r²SCAN+SOC predicts that a (101) slab of Zr4GaSi [#124] (6.2 Å thick film) has a calculated band gap of 0.00 eV. GW (G0W0 from r²SCAN) gives Ba2CN2BrI [#1] a calculated band gap of 5.57 eV. DFT (LDA) gives MgTi2Ga2 [#127] a calculated band gap of 0.00 eV. DFT-r2SCAN predicts that rubidium hexaiodopalladate [#87] has a calculated band gap of 0.41 eV. revTPSS gives Ta4Pd [#2] a calculated band gap of 0.00 eV. AM05 gives a (110) slab of Sc3CP [#63] (13.3 Å thick film) a calculated band gap of 0.00 eV. DFT-r2SCAN gives Na2LaReN4 [#5] a calculated band gap of 2.08 eV. mBEEF gives BaCa2Mg2Sn2 [R-3m] a calculated band gap of 0.00 eV. mTASK predicts that the (0001) surface of Mg2PtSn [P63/mmc] (12.6 Å film) has a calculated band gap of 0.00 eV. optB88-vdW gives CoPdP [P4/nmm] a calculated band gap of 0.00 eV. DFT-PBEsol predicts that a thin (001)-oriented layer of BaAuGa2 (≈14-Å-thick layer with the outermost Ga substituted by In, indices in the ordered crystal's lattice basis) has a calculated band gap of 0.00 eV. DFT-r2SCAN gives Co2AgSn4 [#166] a calculated band gap of 0.00 eV.